Calculated properties

Hf5Fe4Al in P4/mmm by r2SCAN → calculated band-gap energy 0.00 eV
Ba3Au3In6SiGe2 in Fmm2 by WC → calculated band-gap energy 0.00 eV
Ba4Sr3MgSi4 in Pm by revPBE0 → calculated band-gap energy 1.16 eV
Sr2InSn in Fm-3m, (110) slab, slab thickness = 8.5 Å by PBEsol → calculated band-gap energy 0.00 eV
Pd2Au3Sn2 in C2/m, (100) slab, slab thickness = 9.2 Å by r2SCAN → calculated band-gap energy 0.00 eV
Ti4GaSn in P-6m2, (11-20) slab, slab thickness = 4.6 Å by HSE06 → calculated band-gap energy 0.00 eV
MoPt2SeS4Te in P1 by r2SCAN → calculated band-gap energy 0.27 eV
Ir4Co5 in I4/mmm, (100) slab, slab thickness = 7.7 Å by optPBE-vdW → calculated band-gap energy 0.00 eV